Simulation summary

Q: What does DFT-r2SCAN give for the (110) surface of B1 scandium phosphide (outermost layer ScP, subsurface ScP)?
A: The tensile surface stress averaged over directions is 1.2 N/m.

Q: What does DFT-HSE06 give for a vacant O site (VO) in 2H-YCuO₂?
A: The transition level above valence band (+2/+1) is 0.87 eV, the transition level below conduction band (+2/+1) is 3.08 eV, the transition level above valence band (+1/0) is 1.22 eV and the transition level below conduction band (+1/0) is 2.73 eV.

Task: estimate the DFT-HSE06 result for Na at an interstitial site complexed with a substitutional C impurity (Naᵢ–C_Si) in diamond cubic silicon (remark: shallow levels aren't counted).
Answer: highest stable charge 1 e

Task: estimate the r2SCAN with HSE06 band edges result for Mg on Al's site in ZnGaAlO4 [Imma] (in the growth that favours it most) (remark: further charges may be stable).
Answer: formation energy with Fermi level at valence band top (charge 0) 1.86 eV and formation energy with Fermi level at valence band top (charge -1) 2.78 eV

Task: estimate the r2SCAN+rVV10 with HSE06 band edges result for a substitutional Al impurity at the Mg site (AlMg) in As4 In2 Mg1 Sn1 [I4̄2m] (at the chemical potential limit most favorable to the defect).
Answer: formation energy with Fermi level in mid gap -0.03 eV

Q: What does DFT-HSE06 give for a substitutional Al impurity at the Ga site complexed with a substitutional Al impurity at the Ga site (AlGa–AlGa) in monoclinic gallium oxide?
A: The binding energy (positive if they attract) (Al_Ga(0) + Al_Ga(0) → Al_Ga–Al_Ga(0)) is 0.00 eV.

Task: estimate the DFT-HSE06 result for a randomly substituted solid solution of (TaₓSb₁₋ₓ)₂O₅ (x = 0.75) [C2/c].
Answer: computed band gap with spin-orbit coupling 4.35 eV

Task: estimate the DFT-HSE06 result for a vacant Cd site (VCd) in Cd1 Mg1 O2 [Cm] (Wyck. 2a, frac. coords. 0.51 0 0.51).
Answer: transition level above valence band (-1/-2) 1.60 eV and transition level below conduction band (-1/-2) 0.82 eV

Q: What does DFT-r2SCAN give for P in dilute solid solution in Ge3 Sn1 [P4̄m2] (remark: it replaces Ge; with a chemical potential of 0.0 eV for the replaced atom)?
A: The heat of solution from its element is 0.37 eV.

Q: What does DFT-r2SCAN give for the (001) surface of Cr1 N2 Zn1 [Pna2₁] (outermost layer N, subsurface N and ZnCr)?
A: The work function is 5.12 eV.

Task: estimate the DFT-r2SCAN result for the (110) surface of Ca3 Ga2 O12 Si3 [Ia3̄d] (outermost layer a half-occupied layer of O, subsurface 2 O, from the bulk band edges).
Answer: electron affinity 2.08 eV

Task: estimate the r2SCAN with HSE06 band edges result for H at an interstitial site (Hᵢ) in Li7 Nb1 O6 [R3] (at the chemical potential limit most favorable to the defect) (remark: further charges may be stable; The perfect crystal gains by a distortion that a defect or a carrier set off in another calculation, so it is probably unstable at 0 K, and these numbers are for the undistorted form).
Answer: formation energy with Fermi level at valence band top (charge +1) -2.59 eV, formation energy with Fermi level at valence band top (charge 0) 1.75 eV and formation energy with Fermi level at valence band top (charge -1) 5.97 eV

Q: What does r2SCAN+U give for the (101̄1) surface of Ca1 Co2 F6 [P3̄1m] (outermost layer F, subsurface F and Co)?
A: The moment within spheres of topmost atoms (Co) is 2.57 μB.

Task: estimate the r2SCAN with HSE06 band edges result for F on O's site in Ba(ClO3)2·H2O [C2/c] (site 4e at 0 0.8 0.25) (remark: further charges may be stable).
Answer: unpaired electrons (charge +1) 0.00, unpaired electrons (charge 0) 1 and unpaired electrons (charge -1) 0.00

Task: estimate the DFT-r2SCAN result for a neutral vacant vanadium site (Va_V) in Ba1 Nb2 O11 V2 [R3̄m] (μ_V at the V-rich limit).
Answer: formation energy 12.52 eV

Q: What does DFT-r2SCAN give for a neutral P vacancy in FeNiP [P-62m] (site 2d at 1/3 2/3 0.5, P-rich)?
A: The formation energy is 2.27 eV.

Q: What does DFT-r2SCAN give for Mn in dilute solid solution in perovskite calcium ruthenium trioxide (remark: it replaces Ru)?
A: The heat of solution at saturation is 0.04 eV, the change of volume is -2.1 Å³ per solute atom and the solute moment is -3.1 μB.

Task: estimate the DFT-r2SCAN result for the (201̄) surface of monoclinic gadolinium oxide [C2/m] (outermost layer O, subsurface O and 2 Gd).
Answer: surface energy 0.88 J/m2

Q: What does DFT-r2SCAN give for Sc on Hf's site next to Ti on Hf's site in HfO2 [Pca21]?
A: The binding energy (positive if they attract) (Sc_Hf(0) + Ti_Hf(0) → Sc_Hf–Ti_Hf(0)) is 0.09 eV, the binding energy (positive if they attract) (Sc_Hf(-1) + Ti_Hf(0) → Sc_Hf–Ti_Hf(-1)) is 0.09 eV, the binding energy (positive if they attract) (Sc_Hf(-1) + Ti_Hf(-1) → Sc_Hf–Ti_Hf(-2)) is -0.12 eV and the binding energy (positive if they attract) (Sc_Hf(-1) + Ti_Hf(-2) → Sc_Hf–Ti_Hf(-3)) is -0.32 eV.

Q: What does r2SCAN with HSE06 band edges give for a substitutional Si impurity at the B site (SiB) in B6 Ba7 O18 Zr1 [R3̄] (at the chemical potential limit most favorable to the defect) (remark: further charges may be stable)?
A: The formation energy with Fermi level at valence band top (charge +1) is -2.63 eV.

Q: What does r2SCAN with HSE06 band edges give for a substitutional Sn impurity at the Bi site (SnBi) in Ag1 Bi1 Cl2 S1 [Cmcm] (at the chemical potential limit most favorable to the defect)?
A: The formation energy with Fermi level in mid gap is 0.18 eV.

Q: What does DFT-r2SCAN give for a neutral vacant Ge site (VGe) in Ge2 Mg1 Y2 [P4/mbm] (μ_Ge at the Ge-rich limit)?
A: The formation energy is 2.56 eV.

Task: estimate the r2SCAN with HSE06 band edges result for a vacant Na site (VNa) in low carnegieite (NaAlSiO₄) (4a site at x = 0.02, y = 0.05, z = 0, growth conditions giving the lowest defect formation energy) (remark: further charges may be stable).
Answer: formation energy with Fermi level in mid gap 0.65 eV

Task: estimate the DFT-r2SCAN result for the (100) surface of Fe2 N1 Ni1 Pd1 [P4/mmm] (outermost layer FePd, subsurface FeNiN and, on the other side, outermost layer FeNiN, subsurface FePd).
Answer: mean surface energy 1.76 J/m² and mean tensile surface stress averaged over directions 3.0 N/m

Task: estimate the r2SCAN with HSE06 band edges result for a substitutional Pr impurity at the La site (PrLa) in C1 Cl1 La1 N2 [P2₁/m] (atomic chemical potentials pinned by the products of host decomposition) (remark: further charges may be stable).
Answer: formation energy with Fermi level in mid gap 0.02 eV

Q: What does r2SCAN with HSE06 band edges give for a substitutional Mg impurity at the Al site (MgAl) in Rh2O3(II)-type alumina (remark: further charges may be stable)?
A: The unpaired electrons (charge 0) is 1 and the unpaired electrons (charge -1) is 0.00.

Q: What does DFT-HSE06 give for a vacant Se site complexed with a substitutional Cl impurity at the Se site (VSe–ClSe) in 2H-tungsten diselenide?
A: The net spin moment (charge +1) is 0 μB, the net spin moment (charge 0) is 1 μB and the net spin moment (charge -1) is 0 μB.

Task: estimate the r2SCAN with HSE06 band edges result for Zn on S's site in MgZn3S4 [I-42m] (in the growth that favours it most).
Answer: formation energy with Fermi level at valence band top (charge +2) -0.80 eV, formation energy with Fermi level at valence band top (charge +1) 1.09 eV, formation energy with Fermi level at valence band top (charge 0) 3.19 eV, formation energy with Fermi level at valence band top (charge -1) 6.26 eV and formation energy with Fermi level at valence band top (charge -2) 10.07 eV

Q: What does r2SCAN with HSE06 band edges give for a substitutional S impurity at the F site (SF) in yttrium oxyfluoride [P2₁/c] (remark: further charges may be stable)?
A: The unpaired electrons (charge +3) is 0.00, the unpaired electrons (charge +1) is 0.00, the unpaired electrons (charge 0) is 1 and the unpaired electrons (charge -1) is 0.00.

Task: estimate the r2SCAN+U result for a randomly substituted solid solution of MoₓGe₁₋ₓO₂ (x = 0.25) [P4₂/mnm].
Answer: mean nearest neighbour distances (Mo–O) 2.01 Å and mean nearest neighbour distances (Ge–O) 1.90 Å

Q: What does r2SCAN with HSE06 band edges give for Mg on Ga's site in ScGa3N4 [Cm] (site 2a at 0.24 0 0.9, in the growth that favours it most)?
A: The formation energy with Fermi level at valence band top (charge +2) is 1.70 eV, the formation energy with Fermi level at valence band top (charge 0) is 1.82 eV and the formation energy with Fermi level at valence band top (charge -1) is 2.44 eV.

Q: What does r2SCAN+rVV10 give for the (111̄) surface of patrónite (vanadium tetrasulfide) (outermost layer 2 S, subsurface S)?
A: The surface energy is 0.16 J/m2.